Relaxed structures from a DFT study of Si on In's site at the P core of the perfect 60° dislocation in InP (F-43m)

They can include metastable forms and reference structures, such as a clean host or a free molecule. Learned potentials proposed many of the starting structures, and made any amorphous part.

The defect in the dipole's cell (In287P288Si), relaxed in r2SCAN:
576
Lattice="19.6787 -20.5315 -0.9592 23.5939 20.5315 0.4259 0 0 16.707" pbc="T T T"
P 23.928 -3.85 -0.065
In 19.055 -2.977 -0.072
In 26.342 -2.994 -0.06
P 16.714 -3.889 0.035
P 21.713 -7.257 0.123
P 29.093 -7.196 0.136
In 24.121 -6.411 0.089
P 31.578 -3.57 0.092
P 21.503 -17.528 0.211
In 23.958 -16.653 0.199
P 24.133 -14.09 0.223
In 26.584 -13.268 0.227
P 26.644 -10.681 0.191
In 21.779 -9.817 0.2
In 29.081 -9.81 0.216
In 16.919 -6.425 0.209
In 31.521 -6.226 0.193
P 11.411 -0.591 0.245
In 16.801 -16.678 0.272
P 16.947 -14.124 0.34
In 19.342 -13.24 0.264
P 19.378 -10.684 0.263
In 14.629 -9.855 0.399
P 14.561 -7.325 0.407
In 34.204 -2.894 0.413
P 12.247 -10.71 0.534
In 12.039 -3.03 0.529
P 42.133 -0.46 0.587
In 37.464 0.441 0.619
In 9.811 -6.571 0.7
P 34.996 -0.411 0.697
P 7.417 -7.323 0.761
P 37.996 2.963 0.772
In 5.425 -2.922 0.942
In 33.445 4.067 0.942
In 35.856 7.303 0.889
P 9.722 -4.042 1.022
P 33.439 6.575 1.003
P 5.988 -0.429 1.133
In 8.502 0.316 1.136
In 1.303 0.475 1.107
P 31.087 3.187 1.069
In 31.021 10.684 1.108
P 9.198 2.821 1.21
In 28.658 7.359 1.176
P 28.624 9.887 1.208
In 11.784 3.576 1.282
P 11.769 6.228 1.256
P 26.311 6.43 1.303
In 14.184 7.196 1.321
P 14.21 9.814 1.258
P 21.494 9.815 1.343
In 16.645 10.669 1.326
In 23.89 10.698 1.308
P 16.732 13.254 1.329
In 26.362 14.158 1.3
P 16.856 2.948 1.442
In 26.446 3.882 1.356
P 19.117 6.386 1.381
In 21.52 7.252 1.369
P 23.97 13.257 1.35
In 19.178 14.095 1.368
P 19.417 16.659 1.438
P 26.615 16.705 1.425
In 21.873 17.549 1.44
P 14.911 -0.569 1.461
P 24.106 2.96 1.466
In 19.264 3.821 1.471
In 17.256 0.401 1.626
P 22.158 -0.465 1.718
P 29.316 -0.422 1.711
In 24.524 0.425 1.707
P 20.276 -3.851 2.041
In 22.661 -2.992 1.999
In 31.416 0.858 2.021
P 27.676 -3.806 2.065
In 15.523 -3.007 2.106
In 30.122 -2.901 2.118
P 25.376 -7.25 2.19
In 20.493 -6.401 2.207
In 27.8 -6.384 2.207
In 20.344 -16.656 2.307
P 20.518 -14.099 2.348
In 22.937 -13.232 2.313
P 22.99 -10.667 2.291
P 30.28 -10.735 2.317
In 25.416 -9.825 2.272
P 18.114 -7.278 2.3
P 32.735 -7.168 2.305
P 17.927 -17.567 2.353
In 15.803 -13.237 2.44
In 18.193 -9.825 2.357
P 15.809 -10.697 2.478
In 13.388 -6.501 2.513
In 35.207 -6.388 2.454
P 13.246 -3.98 2.522
P 35.402 -3.809 2.508
In 11.054 -9.925 2.638
In 37.917 -2.994 2.571
P 11.036 -7.413 2.714
P 38.559 -0.481 2.701
In 41.006 0.435 2.682
In 34.043 0.683 2.827
In 6.348 -6.407 2.872
In 36.944 3.925 2.874
P 6.63 -3.823 2.998
Si 8.822 -3.238 2.961
P 34.552 3.167 3.009
P 37.008 6.454 2.966
In 32.256 7.373 3.107
P 9.403 -0.983 3.214
P 2.433 -0.416 3.195
In 4.89 0.482 3.234
P 5.459 3 3.249
In 29.912 4.049 3.169
P 29.866 6.56 3.249
P 32.22 9.888 3.18
In 7.974 3.777 3.269
P 8.104 6.361 3.279
In 10.569 7.175 3.328
In 13.008 10.739 3.33
In 27.466 10.757 3.308
In 13.509 0.224 3.409
P 13.128 2.805 3.392
P 27.642 3.013 3.448
P 15.447 6.35 3.424
In 25.119 7.296 3.394
P 17.864 9.804 3.419
P 25.089 9.852 3.388
In 20.284 10.666 3.431
P 27.534 13.309 3.373
In 22.789 14.118 3.443
In 15.548 3.761 3.5
In 22.898 3.844 3.543
P 22.742 6.402 3.459
In 17.87 7.225 3.46
P 20.374 13.233 3.453
P 23.031 16.675 3.52
In 25.445 17.599 3.496
P 20.518 2.967 3.577
P 18.535 -0.461 3.755
P 25.756 -0.474 3.829
In 20.912 0.423 3.771
In 28.075 0.498 3.762
P 23.927 -3.851 4.113
In 19.051 -2.975 4.111
In 26.341 -2.995 4.118
P 16.706 -3.882 4.223
P 21.712 -7.257 4.302
P 29.093 -7.196 4.313
In 24.121 -6.411 4.267
P 31.578 -3.571 4.269
P 11.317 -0.716 4.323
P 21.503 -17.528 4.391
In 23.959 -16.652 4.383
P 24.133 -14.089 4.401
In 26.585 -13.269 4.403
In 19.342 -13.24 4.443
P 19.378 -10.684 4.443
P 26.645 -10.682 4.367
In 21.779 -9.817 4.379
In 29.081 -9.81 4.392
In 16.918 -6.419 4.388
In 31.522 -6.227 4.369
In 16.8 -16.678 4.451
P 16.946 -14.123 4.519
In 14.628 -9.854 4.58
P 14.561 -7.323 4.595
In 12.058 -3.125 4.603
In 34.205 -2.894 4.59
P 12.243 -10.705 4.718
In 9.812 -6.632 4.786
P 9.723 -4.101 4.81
P 42.133 -0.459 4.765
In 37.464 0.441 4.797
P 34.997 -0.411 4.875
P 7.407 -7.335 4.952
P 37.996 2.963 4.951
In 5.427 -2.904 5.095
In 33.445 4.067 5.12
In 35.855 7.307 5.072
P 31.087 3.187 5.246
P 33.439 6.575 5.18
P 6.047 -0.423 5.314
In 8.599 0.325 5.315
In 1.304 0.475 5.288
P 9.214 2.844 5.339
In 31.012 10.674 5.283
P 11.773 6.24 5.43
In 28.656 7.353 5.35
P 14.211 9.817 5.433
P 28.617 9.88 5.384
In 11.796 3.597 5.453
In 26.444 3.879 5.531
P 26.308 6.426 5.478
In 14.19 7.201 5.496
In 21.519 7.251 5.544
P 21.494 9.815 5.517
In 16.647 10.67 5.501
In 23.89 10.699 5.481
P 16.733 13.255 5.504
P 23.972 13.258 5.518
In 19.179 14.096 5.544
In 26.365 14.162 5.471
P 26.617 16.711 5.543
P 14.885 -0.562 5.628
P 16.854 2.946 5.619
P 24.105 2.958 5.642
In 19.263 3.819 5.647
P 19.116 6.385 5.557
P 19.418 16.659 5.614
In 21.873 17.55 5.617
In 17.241 0.396 5.791
P 22.156 -0.467 5.893
P 29.316 -0.422 5.887
In 24.522 0.423 5.883
P 20.274 -3.852 6.22
P 27.675 -3.806 6.242
In 22.659 -2.993 6.177
In 31.415 0.858 6.198
In 15.465 -3.008 6.276
In 30.122 -2.902 6.296
In 25.416 -9.825 6.449
P 25.376 -7.25 6.368
In 20.491 -6.402 6.385
In 27.8 -6.384 6.384
P 17.927 -17.567 6.532
In 20.345 -16.657 6.487
P 20.519 -14.099 6.527
In 22.937 -13.232 6.491
P 22.99 -10.667 6.469
P 30.281 -10.733 6.492
In 18.19 -9.823 6.535
P 18.11 -7.275 6.479
P 32.736 -7.166 6.481
In 15.803 -13.234 6.62
In 35.208 -6.388 6.63
P 15.806 -10.695 6.66
In 13.364 -6.489 6.69
P 13.175 -3.97 6.692
P 35.403 -3.808 6.685
In 37.918 -2.994 6.748
In 11.038 -9.885 6.81
P 10.999 -7.365 6.875
P 38.559 -0.48 6.879
In 41.007 0.435 6.86
In 34.042 0.683 7.004
In 6.283 -6.447 7.061
In 8.765 -3.164 7.067
In 36.943 3.926 7.053
P 37.008 6.455 7.146
P 6.379 -3.913 7.174
P 34.552 3.167 7.186
In 29.912 4.05 7.346
In 32.256 7.377 7.284
P 2.451 -0.422 7.364
In 4.912 0.471 7.405
P 5.471 2.994 7.424
In 7.989 3.763 7.434
P 8.109 6.353 7.448
P 29.865 6.561 7.425
P 32.216 9.892 7.356
P 9.528 -0.743 7.456
In 10.57 7.178 7.506
In 13.009 10.741 7.506
In 27.442 10.725 7.487
In 13.576 0.265 7.624
P 13.141 2.838 7.567
P 27.642 3.013 7.625
P 15.455 6.366 7.601
P 22.733 6.393 7.635
In 17.877 7.234 7.637
In 25.11 7.28 7.571
P 17.868 9.81 7.594
P 25.067 9.831 7.564
In 20.288 10.669 7.606
P 20.378 13.236 7.627
P 27.483 13.264 7.551
In 22.794 14.119 7.615
In 15.559 3.782 7.677
In 22.893 3.836 7.719
P 23.05 16.674 7.685
In 25.477 17.591 7.651
P 20.513 2.962 7.754
P 18.525 -0.461 7.925
In 20.904 0.418 7.943
In 28.074 0.498 7.938
P 25.756 -0.475 8.005
P 23.925 -3.852 8.29
In 19.03 -2.977 8.28
In 26.34 -2.996 8.295
In 24.12 -6.413 8.445
P 16.68 -3.879 8.385
P 31.58 -3.57 8.446
P 26.647 -10.685 8.541
P 21.71 -7.257 8.48
P 29.094 -7.195 8.489
In 31.523 -6.226 8.546
P 21.512 -17.535 8.564
In 16.8 -16.676 8.63
In 23.968 -16.657 8.557
P 24.137 -14.093 8.576
In 26.589 -13.273 8.574
In 19.341 -13.239 8.621
P 19.376 -10.683 8.621
In 21.778 -9.817 8.556
In 29.082 -9.809 8.568
In 16.903 -6.416 8.562
P 11.425 -0.635 8.577
P 16.945 -14.121 8.699
In 14.618 -9.845 8.757
P 14.543 -7.313 8.771
In 12.057 -3.082 8.825
In 34.207 -2.893 8.768
P 12.231 -10.689 8.885
P 42.141 -0.463 8.937
In 9.822 -6.615 9.005
In 37.463 0.443 8.975
P 7.412 -7.335 9.125
P 9.795 -4.127 9.132
P 34.996 -0.409 9.052
P 37.994 2.966 9.13
In 35.849 7.321 9.244
In 5.367 -2.927 9.289
In 33.444 4.069 9.296
P 31.087 3.187 9.422
P 33.437 6.577 9.356
P 6.041 -0.445 9.494
In 8.569 0.384 9.516
In 1.315 0.465 9.458
P 9.213 2.89 9.539
In 28.655 7.35 9.528
In 31.011 10.68 9.462
In 11.798 3.609 9.632
P 11.776 6.251 9.608
P 14.214 9.823 9.61
P 28.616 9.875 9.562
In 26.443 3.876 9.708
P 19.117 6.388 9.735
P 26.307 6.422 9.655
In 14.192 7.209 9.673
In 21.519 7.25 9.722
P 21.488 9.812 9.695
In 16.65 10.674 9.678
In 23.883 10.694 9.66
P 16.736 13.258 9.681
P 23.956 13.251 9.699
In 19.182 14.096 9.719
In 26.347 14.153 9.654
P 26.561 16.702 9.746
P 14.922 -0.555 9.824
P 16.859 2.954 9.796
P 24.104 2.955 9.819
In 19.266 3.823 9.824
P 19.427 16.659 9.787
In 21.887 17.546 9.784
In 17.266 0.406 9.98
P 22.152 -0.467 10.067
P 29.316 -0.423 10.064
In 24.52 0.42 10.058
In 22.649 -2.995 10.35
P 20.26 -3.851 10.39
P 27.676 -3.807 10.417
In 31.415 0.858 10.374
P 25.378 -7.254 10.543
In 15.493 -3.004 10.471
In 30.122 -2.902 10.471
P 22.992 -10.669 10.643
In 25.42 -9.831 10.625
In 20.483 -6.4 10.56
In 27.801 -6.385 10.56
P 17.931 -17.571 10.704
In 20.349 -16.661 10.658
P 20.522 -14.103 10.7
In 22.94 -13.233 10.665
P 30.283 -10.728 10.671
In 18.183 -9.819 10.711
P 18.1 -7.271 10.653
P 32.738 -7.163 10.659
In 15.798 -13.227 10.796
P 15.798 -10.687 10.837
In 35.211 -6.386 10.807
In 13.359 -6.473 10.876
P 13.209 -3.953 10.895
P 35.41 -3.808 10.862
In 37.929 -2.996 10.924
In 11.045 -9.9 11.001
In 41.011 0.43 11.031
P 11.01 -7.389 11.079
P 38.562 -0.482 11.052
In 6.283 -6.444 11.229
In 34.042 0.685 11.182
In 36.94 3.937 11.229
In 8.783 -3.178 11.288
P 37 6.468 11.322
P 6.385 -3.911 11.355
P 34.55 3.17 11.364
P 2.446 -0.426 11.545
In 29.912 4.048 11.523
In 32.254 7.375 11.461
P 32.217 9.889 11.533
P 9.53 -0.738 11.629
In 4.91 0.466 11.576
P 5.474 2.991 11.602
In 7.986 3.792 11.625
P 8.107 6.374 11.632
P 29.865 6.558 11.603
P 13.141 2.842 11.742
In 10.573 7.185 11.684
In 25.111 7.28 11.748
P 25.066 9.83 11.742
In 13.011 10.745 11.684
In 27.441 10.724 11.662
P 27.483 13.262 11.727
In 13.56 0.267 11.785
P 27.641 3.011 11.802
P 15.454 6.367 11.778
P 22.734 6.393 11.813
In 17.876 7.234 11.814
P 17.866 9.81 11.772
In 20.284 10.667 11.785
P 20.371 13.233 11.807
In 22.785 14.115 11.796
P 20.515 2.963 11.931
In 15.559 3.783 11.854
In 22.895 3.837 11.896
P 23.027 16.671 11.874
In 25.444 17.591 11.85
P 18.538 -0.46 12.111
In 20.914 0.42 12.125
In 28.073 0.497 12.114
P 25.754 -0.475 12.182
P 23.925 -3.852 12.461
In 19.038 -2.977 12.465
In 26.339 -2.996 12.468
In 24.119 -6.413 12.618
P 16.69 -3.877 12.585
P 31.58 -3.57 12.622
P 21.51 -17.535 12.742
In 23.966 -16.655 12.729
P 26.647 -10.685 12.724
In 21.778 -9.818 12.729
In 29.082 -9.809 12.748
P 21.71 -7.258 12.651
P 29.094 -7.196 12.667
In 16.904 -6.414 12.744
In 31.523 -6.226 12.724
In 16.801 -16.679 12.8
P 24.136 -14.092 12.754
In 26.589 -13.273 12.763
In 19.342 -13.241 12.792
P 19.377 -10.684 12.79
P 11.421 -0.624 12.767
P 16.946 -14.124 12.868
In 14.616 -9.836 12.939
In 34.208 -2.894 12.941
P 14.541 -7.303 12.957
In 12.056 -3.073 13.011
P 12.231 -10.684 13.085
P 42.134 -0.462 13.116
In 37.466 0.441 13.147
In 9.825 -6.603 13.189
P 34.999 -0.411 13.227
P 7.416 -7.333 13.295
P 37.995 2.964 13.299
P 9.797 -4.116 13.385
In 35.849 7.325 13.43
In 5.369 -2.93 13.46
In 33.445 4.071 13.475
P 33.438 6.579 13.535
In 1.305 0.467 13.633
P 31.087 3.19 13.601
In 31.014 10.682 13.636
P 6.034 -0.446 13.672
In 8.556 0.391 13.67
P 9.21 2.892 13.721
In 28.657 7.351 13.705
P 28.618 9.877 13.737
In 11.797 3.606 13.808
P 11.775 6.249 13.786
P 26.309 6.424 13.833
P 14.213 9.823 13.788
In 23.884 10.693 13.837
In 26.347 14.153 13.827
In 26.445 3.878 13.885
P 19.116 6.386 13.912
In 14.191 7.208 13.85
In 21.519 7.25 13.899
P 21.488 9.812 13.872
In 16.649 10.673 13.856
P 16.735 13.258 13.86
P 23.957 13.251 13.877
In 19.181 14.096 13.9
P 26.563 16.701 13.93
P 14.918 -0.558 13.992
P 16.857 2.951 13.973
P 24.105 2.957 13.997
In 19.264 3.822 14.001
P 19.426 16.659 13.972
In 21.885 17.545 13.978
P 22.158 -0.467 14.248
P 29.316 -0.421 14.241
In 17.263 0.402 14.157
In 24.524 0.423 14.237
In 22.662 -2.993 14.526
In 31.416 0.86 14.549
P 20.278 -3.853 14.567
P 27.675 -3.805 14.593
In 30.122 -2.9 14.648
P 25.375 -7.25 14.719
In 20.491 -6.403 14.735
In 27.8 -6.383 14.737
In 15.475 -3.002 14.66
In 20.345 -16.657 14.832
In 22.937 -13.232 14.842
P 22.99 -10.667 14.819
P 30.28 -10.735 14.849
In 25.416 -9.825 14.802
P 18.112 -7.278 14.824
P 32.735 -7.167 14.836
P 17.928 -17.568 14.88
P 20.519 -14.1 14.876
In 18.192 -9.825 14.884
In 15.804 -13.236 14.968
P 15.808 -10.697 15.005
In 35.208 -6.388 14.985
P 35.402 -3.809 15.039
In 13.357 -6.457 15.061
P 13.177 -3.936 15.108
In 37.918 -2.994 15.1
In 11.04 -9.869 15.193
P 38.559 -0.481 15.229
In 41.008 0.434 15.21
P 10.998 -7.348 15.287
In 6.286 -6.448 15.394
In 34.042 0.682 15.356
In 36.944 3.923 15.402
P 6.389 -3.914 15.533
In 8.771 -3.147 15.518
P 34.552 3.166 15.539
P 37.009 6.452 15.493
In 32.258 7.381 15.639
P 2.432 -0.422 15.722
In 4.883 0.477 15.735
In 29.912 4.054 15.702
P 32.22 9.897 15.71
P 9.534 -0.721 15.79
P 5.466 2.994 15.779
In 7.986 3.763 15.82
P 8.107 6.353 15.818
P 29.867 6.565 15.781
In 27.444 10.726 15.837
P 13.139 2.838 15.92
In 10.57 7.175 15.864
In 25.111 7.282 15.925
P 25.069 9.833 15.919
In 13.008 10.74 15.862
P 27.486 13.265 15.903
In 13.563 0.264 15.953
P 27.643 3.015 15.98
In 15.556 3.781 16.03
P 15.453 6.365 15.955
P 22.735 6.394 15.99
In 17.876 7.233 15.991
P 17.867 9.81 15.95
In 20.287 10.668 15.963
P 20.377 13.235 15.986
In 22.792 14.118 15.977
In 25.475 17.588 16.047
P 20.515 2.963 16.108
In 22.895 3.838 16.073
P 23.049 16.673 16.062
P 18.536 -0.462 16.289
In 20.912 0.421 16.302
In 28.076 0.5 16.292
P 25.757 -0.472 16.36
